DFT results

[r2SCAN+rVV10] α-In2Se3-type monolayer GaInTe3 (Te-Ga-Te-In-Te, bottom to top), initialized polar with the tetrahedrally coordinated metal underneath the octahedrally coordinated one, then relaxed (remark: not checked against measurements): distance from 4-fold coordinated gallium to the nearest tellurium atom = 2.54 Å, distance from 4-coordinate Ga to its farthest Te neighbor = 2.71 Å, distance from 6-fold coordinated indium to the nearest tellurium atom = 2.87 Å, distance from 6-coordinate In to its farthest Te neighbor = 3.05 Å